Computed values

Cu1 Ge1 Te1 [Pmn2₁] by PET-MAD-S 1.6 (machine-learned potential) -> VRH shear modulus G 21.03 GPa, E_Hill 57.35 GPa, ν (Hill average) 0.363, polycrystalline longitudinal sound velocity 3.772 km s⁻¹, S-wave velocity of the polycrystalline material 1.747 km s⁻¹, Debye temperature derived from elastic moduli 211.7 K
Bi1 Cd1 F8 Sb1 [Cm] by DFT-LDA -> me* 1.18 m_0
ordered Ge₀.₆Si₀.₄ [R3̄m], +4.5% biaxial strain parallel to (0001), zero out-of-plane strain by PET-OMAD-S (machine-learned potential) (remark: without LO-TO splitting) -> highest Γ-point phonon frequency 415 1/cm
Fe3 Pd1 Pt2 [P4/mmm] by DFT-LDA -> net spin moment 1.6 Bohr magnetons per atom